According to DD-PBE0 on HSE06 geometries, the zirconium–strontium complex (Zr_Hf–Sr_Hf) in monoclinic hafnium(IV) oxide (space group P2_1/c, no. 14) (charge -1, spin 1/2, about C1 symmetry, nucleus: O with 1 O at 2.09 Å and 4 Hf at 2.18 to 2.42 Å, 2.09 Å from the atom with the most spin) has a ¹⁷O isotropic hyperfine coupling constant of -78.4 MHz, an anisotropic part b of the ¹⁷O hyperfine interaction (A∥ = a_iso + 2b) of -65.8 MHz, an eQV_zz/h at the ¹⁷O nucleus of -6.22 MHz and a spin-up minus spin-down electron count in the atom's Voronoi cell of 0.402 electrons.